Calculated properties

defect complex of an oxygen vacancy and an added fluorine atom near the a-Al2O3/a-SiO2 heterointerface (distance from interface 1 into the amorphous SiO2: 0.5 Å) was studied in TASK (remark: one site in one model; includes a wider rearrangement of the stack; the same calculation in HSE06 missed its lab check), where its (+1/-1) charge transition level above the VBM of amorphous Al2O3 equals 3.79 eV.